## Pt3SSe2Te3 (P3m1, no. 156), +3% uniaxial deformation along [1-100], cell otherwise fixed
LDA results
calculated band gap: 0.00 eV

## Zr2CoNi (P21/m, no. 11), -0.5% (001) biaxial strain
MACE-MPA-0 (machine-learned potential) results
mean atomic volume: 16.6 Å^3/atom